DFT results

gas-phase reaction AlMe2(SiH3) → AlMe(SiH3) + Me by PBE0-D3(BJ) → Al-C internuclear distance to the outgoing ligand in the undissociated reactant 1.956 Å, total Wiberg-Mayer bond order to the dissociating ligand 0.85, relaxed stretching force constant of the bond being broken 225 N/m, q_Bader(LG), reactant (LG = leaving group) -0.76 e, electronic dissociation energy to unrelaxed fragments 376 kJ mol⁻¹
gas-phase reaction AlMe2Et → AlMe2 + Et by PBE0-D3(BJ) → Al-C internuclear distance to the outgoing ligand in the undissociated reactant 1.965 Å, total Wiberg-Mayer bond order to the dissociating ligand 0.81, relaxed stretching force constant of the bond being broken 219 N/m, q_Bader(LG), reactant (LG = leaving group) -0.76 e, electronic dissociation energy to unrelaxed fragments 357 kJ mol⁻¹
gas-phase reaction AlMe2(nBu) → AlMe2 + nBu by PBE0-D3(BJ) → Al-C internuclear distance to the outgoing ligand in the undissociated reactant 1.970 Å, total Wiberg-Mayer bond order to the dissociating ligand 0.80, relaxed stretching force constant of the bond being broken 216 N/m, q_Bader(LG), reactant (LG = leaving group) -0.76 e, electronic dissociation energy to unrelaxed fragments 369 kJ mol⁻¹
gas-phase reaction AlH3(CO) → AlH3 + CO by PBE0-D3(BJ) → Al-C internuclear distance to the outgoing ligand in the undissociated reactant 2.149 Å, total Wiberg-Mayer bond order to the dissociating ligand 0.57, relaxed stretching force constant of the bond being broken 66 N/m, q_Bader(LG), reactant (LG = leaving group) -0.08 e, electronic dissociation energy to unrelaxed fragments 65 kJ mol⁻¹